DFT results

According to HSE06 on r2SCAN geometries, an In atom (neighbours O at 2.08, 2.10, 2.11, 2.13 and 2.32 Å; nearest metal Ga at 3.14 Å; 3.81 Å from the defect) at an O vacancy (charge +1; the missing O was bonded to 1 In, 1 Ga and 2 Zn; nearest metals Ga at 1.6 Å, In at 2.1 Å, Zn at 2.5 Å, Zn at 2.5 Å and Zn at 3.7 Å) in non-crystalline InGaZnO4 formed by cooling at 3 kelvin per picosecond (remark: a learned potential made the glass; this form is never the stable one in HSE06) has an integrated s spin density within the atom's PAW sphere of 0.004 electrons, a p-orbital spin population in the atom's PAW sphere of 0.001 electrons and a spin-up minus spin-down d occupation in the atom's PAW sphere of 0.000 electrons.